Compound & Space group & Method & Result \\
\hline
Na$_3$GdI$_2$Br$_4$ & P2$_1$/c & r2SCAN & formation energy per atom -1.8 eV atom⁻¹ \\
ordered Hg$_{0.75}$Cd$_{0.25}$S & I$\bar{4}$2m & G0W0 with spin-orbit coupling & calculated band gap E$_g$ 0.6 eV \\
ZrTaN (11$\bar{2}$0) surface & P3m1 & r2SCAN & surface energy γ 2.6 J/m2 \\
LaMg$_2$Cu$_9$ (10$\bar{1}$2) surface & P6$_3$/mmc & r2SCAN & WF 4.0 eV \\
Mn$_2$Ru$_7$ & P$\bar{3}$m1 & r2SCAN & formation energy per atom 0.2 eV atom⁻¹ \\
NiMo$_{17}$N$_{36}$ (0001) surface & R3m & r2SCAN & surface energy γ 1.9 J/m2 \\
Hf$_3$Co$_8$Cu & R3m & r2SCAN & cell volume per atom 13 A^3/atom \\
LaMg$_6$Zn$_2$ & P4/mmm & r2SCAN & cell volume per atom 23 A^3/atom \\